BiNbPd (space group I4/mmm) | r2SCAN meta-GGA | abs. cross section per particle volume (small sphere in water, 400–700 nm): 15 μm²/μm³ | abs. cross section per particle volume (small sphere in water, 700–1350 nm): 5.6 μm²/μm³